1. bilayer of GaSe-type GaInS2 (S-In-Ga-S from the bottom) on HfSe2 sliding from AbC AccA to AbC BaaB stacking, stacking written from the bottom layer up, anion sites capitalized, lattice mismatch fully accommodated by strain: r²SCAN+rVV10 (remark: not checked against measurements; the shear stress is rough) interlayer shear strength (τ_max) starting from AbC AccA stacking 351 MPa
2. bare GaN (10-10) substrate, O atom (in C4H10AlO; bonded to C and Al, and to Ga of the surface) of reacted AlMe2(OiPr) (split into C4H10AlO (on Ga and N) and CH3 (on Ga)), 1.01 nm⁻² coverage: r²SCAN on r²SCAN+rVV10 geometries (remark: other products may be lower) O Bader charge (ground state) -1.34 e, final-state Bader charge of O, including the core-hole charge -0.80 e, ΔN_Bader of the adsorbate (core-hole state minus ground state, overestimates charge transfer) 0.21